Computed values

| formula | space group | system | method | remark | result |
|---|---|---|---|---|---|
| zinc-blende GaAs | F-43m | interstitial Ni | DD-RSH-CAM | a lower state may be missing; this method missed its lab check on levels | zero-phonon energy for electron capture at a centre of charge +2 1.24 eV; reorganisation energy λ for electron capture by a centre of charge +2 0.01 eV; vertical emission energy for radiative electron capture by the +2 state 1.23 eV; emission linewidth at 300 K for electron capture by the +2 charge state 0.05 eV |
| [MoO$_2$(H$_3$SiO$_4$)$_2$(H$_2$O)$_2$] in water | - | octahedral, singlet, ligand bound by 2 O, protonated at O ×6; ligand, in any protonation state: silicate | B3LYP-D4/C-PCM with 12 explicit outer waters | - | Mo–O(ligand) distance (mean) 1.914 Å; mean Mo–oxo bond distance 1.711 Å; average Mo–O distance to the coordinated water molecules 2.369 Å; number of hydrogen bonds accepted from the solute by outer-shell water molecules 6; hydrogen-bond number N$_{HB}$ (donor: outer waters, acceptor: solute) 5 |
| cubic diamond (C) | - | interstitial Cr (Cr$_{\mathrm{i}}$), using elemental reference phases for the atomic chemical potentials | rev-vdW-DF2 with HSE06 band edges | a lower state may be missing; not checked against measurements | defect formation energy at mid-gap 14.78 eV; ground-state defect charge for E$_F$ − E$_V$ = E$_g$/2 0.00 e |
| vacuum-separated HfO$_2$ (110) slab containing 8 cation planes and constructed from the non-centrosymmetric orthorhombic structure (space group Pca2_1) | - | 1 by 2 cell, nothing adsorbed on either side, c is the polar direction | one-shot HSE06 on r2SCAN+rVV10 orbitals and geometries | this method missed its lab check; the k-mesh can miss a band edge | mean bulk-based ionization potential (IP) of the top and bottom surfaces 7.00 eV |
| individual Co adatom on Ru(0001) in the presence of 0.25 ML of coadsorbed C | - | - | r2SCAN+rVV10 | this method missed its lab check on metal adatoms; the added element's arrangement is assumed | adsorption energy referenced to the isolated gas-phase atom (negative if bound) -4.022 eV |
| gas-phase dissociative electron attachment e⁻ + V(O)Me2 → VMe2⁻ + O | - | - | B2GP-PLYP-D3(BJ)//ωB97X-D3(BJ) | not checked against measurements | thermochemical threshold E$_{th}$(0 K) 6.34 eV |
| clean Co(0001) surface | - | reaction [C5H7O2]* + Ru(tmm)(CO)3 → [C5H7O2]Ru(tmm)(CO)2* + CO (Ru(tmm)(CO)3 = tricarbonyl(trimethylenemethane)ruthenium) at a full inhibitor layer of acetylacetone (enol) (bound by Hacac → C5H7O2* + ½ H2; 2.7 per nm²), 1.47 nm² periodic slab model | optB88-vdW//r2SCAN+rVV10 | not checked against measurements; an unconfirmed saddle | energy of the transition state with respect to the separated reactants 1.32 eV; activation barrier relative to the adsorbed state 1.95 eV |
| Σ43 (761)[-111] symmetric tilt grain boundary in fcc Al | - | - | DFT (PBEsol) | the same calculation in r2SCAN missed its lab check | GB energy 0.423 J/m2 |